First-principles data

(111) face of rhodium with one titanium atom incorporated substitutionally in its first atomic layer by RPBE on rescaled rev-vdW-DF2 geometries (remark: the same calculation in rev-vdW-DF2 missed its lab check on pure metals) → substitution energy (Ti taken from solid Ti, Rh returned to solid Rh) -2.10 eV, segregation energy (from the like site 4.3 Å deep, negative if this site is favored) 0.22 eV
Ga in place of one Mo atom 4.6 Å below the Mo(100) surface by BEEF-vdW on rescaled rev-vdW-DF2 geometries (remark: the same calculation in rev-vdW-DF2 missed its lab check on pure metals; run without spin, though it may be magnetic) → substitution energy (Ga taken from gaseous GaH3 minus 3/2 H2, Mo returned to solid Mo) -1.05 eV
Cu_Ni defect 1.6 Å beneath the Ni/Si-terminated (010) surface of NiSi, b < a < c setting by r²SCAN+rVV10 on rescaled rev-vdW-DF2 geometries (remark: the same calculation in rev-vdW-DF2 missed its lab check on pure metals) → substitution energy (Cu taken from solid Cu, Ni returned to ferromagnetic solid Ni) 1.23 eV, segregation energy (from the like site 5.0 Å deep, negative if this site is favored) -0.08 eV
Ni in place of one Ru atom in the top plane of the Ru(10-10) surface by BEEF-vdW on rescaled rev-vdW-DF2 geometries (remark: the same calculation in rev-vdW-DF2 missed its lab check on pure metals) → substitution energy (Ni taken from ferromagnetic solid Ni, Ru returned to solid Ru) -0.33 eV, segregation energy (from the like site 4.6 Å deep, negative if this site is favored) -0.64 eV
O_Ir in Ir(100) (site depth 1.8 Å), off-site relaxation of O by rev-vdW-DF2 (remark: this method missed its lab check on pure metals; the real surface reconstructs, unlike this one; metastable, as the impurity lies over 1 eV lower away from the site) → substitution energy (O taken from gaseous H2O minus H2, Ir returned to solid Ir) 4.22 eV, segregation energy (from the like site 3.8 Å deep, negative if this site is favored) -0.13 eV
Sb in place of one Si atom in the top plane of the Si-terminated C54-TiSi2(111) surface, axes a < b < c by rev-vdW-DF2 (remark: this method missed its lab check on pure metals; the clean surface is partly reconstructed) → substitution energy (Sb taken from gaseous SbH3 minus 3/2 H2, Si returned to solid Si) -1.98 eV, segregation energy (from the like site 4.4 Å deep, negative if this site is favored) -1.70 eV
Cl substituting for one Si atom at a depth of 2.5 Å in Si-terminated tetragonal MoSi$_{2}$(112) by r²SCAN+rVV10 on rescaled rev-vdW-DF2 geometries (remark: the same calculation in rev-vdW-DF2 missed its lab check on pure metals; metastable, as a structure with a displaced host atom lies lower) → substitution energy (Cl taken from gaseous HCl minus ½ H2, Si returned to solid Si) 3.87 eV, segregation energy (from the like site 4.4 Å deep, negative if this site is favored) -0.16 eV
Si in place of one Al atom 4.7 Å below the Al(111) surface by BEEF-vdW on rescaled rev-vdW-DF2 geometries (remark: the same calculation in rev-vdW-DF2 missed its lab check on pure metals) → substitution energy (Si taken from solid Si, Al returned to solid Al) 0.50 eV
C substituting for one Nb atom at a depth of 1.2 Å in Si-terminated NbSi$_{2}$(10$\bar{1}$2), off-site relaxation of C by r²SCAN+rVV10 on rescaled rev-vdW-DF2 geometries (remark: the same calculation in rev-vdW-DF2 missed its lab check on pure metals; metastable, as the impurity lies over 1 eV lower away from the site) → substitution energy (C taken from gaseous CH4 minus 2 H2, Nb returned to solid Nb) 6.29 eV, segregation energy (from the like site 4.1 Å deep, negative if this site is favored) -1.12 eV
Ta_W in WSi$_{2}$(112) (tetragonal, Si-terminated, site depth 5.1 Å) by r²SCAN+rVV10 on rescaled rev-vdW-DF2 geometries (remark: the same calculation in rev-vdW-DF2 missed its lab check on pure metals) → substitution energy (Ta taken from solid Ta, W returned to solid W) -0.04 eV
Pt_W in W(110) (site depth 2.2 Å) by r²SCAN+rVV10 on rescaled rev-vdW-DF2 geometries (remark: the same calculation in rev-vdW-DF2 missed its lab check on pure metals) → substitution energy (Pt taken from solid Pt, W returned to solid W) 0.95 eV, segregation energy (from the like site 4.4 Å deep, negative if this site is favored) -0.02 eV
Ge in place of one Si atom in the top plane of the Si-terminated TaSi2(10-12) surface by rev-vdW-DF2 (remark: this method missed its lab check on pure metals) → substitution energy (Ge taken from solid Ge, Si returned to solid Si) -0.17 eV, segregation energy (from the like site 4.2 Å deep, negative if this site is favored) -0.63 eV
H_Cu in Cu(111) (site depth 2.1 Å), H sits at the side of the vacancy, whose formation is included by rev-vdW-DF2 (remark: this method missed its lab check on pure metals; metastable, as the impurity lies lower away from the site) → substitution energy (H taken from gaseous ½ H2, Cu returned to solid Cu) 1.19 eV, segregation energy (from the like site 4.1 Å deep, negative if this site is favored) -0.10 eV
Ge substituting for one Ta atom at a depth of 1.3 Å in Al-terminated Al$_{3}$Ta(110), off-site relaxation of Ge by rev-vdW-DF2 (remark: this method missed its lab check on pure metals) → substitution energy (Ge taken from solid Ge, Ta returned to solid Ta) 1.77 eV, segregation energy (from the like site 4.0 Å deep, negative if this site is favored) -0.42 eV
Ti substituting for one Si atom at a depth of 4.5 Å in Si-terminated CoSi$_{2}$(111) by r²SCAN+rVV10 on rescaled rev-vdW-DF2 geometries (remark: the same calculation in rev-vdW-DF2 missed its lab check on pure metals; the thin clean slab is slightly more stable with its upper planes slid) → substitution energy (Ti taken from solid Ti, Si returned to solid Si) 0.00 eV, segregation energy (from the like site 6.1 Å deep, negative if this site is favored) 0.04 eV
Ti substituting for one Ru atom at a depth of 1.3 Å in Al-terminated RuAl(100) by BEEF-vdW on rescaled rev-vdW-DF2 geometries (remark: the same calculation in rev-vdW-DF2 missed its lab check on pure metals) → substitution energy (Ti taken from solid Ti, Ru returned to solid Ru) 0.71 eV, segregation energy (from the like site 4.3 Å deep, negative if this site is favored) 0.76 eV